Computed values

Q: What does optB88-vdW//rev-vdW-DF2 give for MoCp(CO)2(NO) adsorbed on Mo(110) precovered with 4.6 NH per nm² (1.75 nm² cell) (remark: the same calculation in rev-vdW-DF2 missed its lab check on clean surfaces; an adsorbed state may be short-lived; it may split as it lands)?
A: The change in adsorption energy from the clean surface (positive if weaker) is 0.75 eV.

Q: What does RPBE//rev-vdW-DF2 give for Rh(EtCp)(CO)2 adsorbed on Rh(111) precovered with 7.6 O per nm² (1.57 nm² cell) (remark: the same calculation in rev-vdW-DF2 missed its lab check on clean surfaces; the layer rearranges into a higher form than its reference, and a lower one may exist; it may split as it lands; the layer has a lower arrangement that the search missed; the search may have missed a lower arrangement of the layer)?
A: The change in adsorption energy from the clean surface (positive if weaker) is 1.04 eV.

Task: estimate the rev-vdW-DF2 result for Ru(CO)5 adsorbed on Ru(0001) already carrying 10.1 O adatoms per square nanometre (1.59 nm² cell) (remark: this method missed its lab check on clean surfaces; an adsorbed state may be short-lived; a ligand is bound by another atom than usual; it may split as it lands).
Answer: change in adsorption energy from the clean surface (positive if weaker) 2.40 eV

Q: What does optB88-vdW//rev-vdW-DF2 give for AlH(CH3)2 adsorbed on Al/Sc-terminated Al3Sc(111) precovered with 2.5 (MeCp) per nm² (2.03 nm² cell) (remark: the same calculation in rev-vdW-DF2 missed its lab check on clean surfaces; the surface itself rearranges; the layer rearranges into a higher form than its reference, and a lower one may exist; an adsorbed state may be short-lived; may include a further rebuilding of the surface; the clean surface's cell may differ in width)?
A: The change in adsorption energy from the clean surface (positive if weaker) is 0.33 eV.

Task: estimate the r²SCAN+rVV10//rev-vdW-DF2 result for BH3 on the (111) face of iridium precovered by N,N′-dimethylacetamidinate at 2.5 per nm² (1.61 nm² cell, Me-amd: N,N'-dimethylacetamidinate) (remark: the same calculation in rev-vdW-DF2 missed its lab check on clean surfaces; the clean surface's cell may differ in width).
Answer: change in adsorption energy from the clean surface (positive if weaker) 0.22 eV

Q: What does RPBE//rev-vdW-DF2 give for Al(CH3)3 adsorbed on Al-terminated RuAl(100) precovered with 3.1 (Cp) per nm² (1.61 nm² cell) (remark: the same calculation in rev-vdW-DF2 missed its lab check on clean surfaces; the clean surface's cell may differ in width; it binds differently on the clean surface)?
A: The change in adsorption energy from the clean surface (positive if weaker) is 0.67 eV.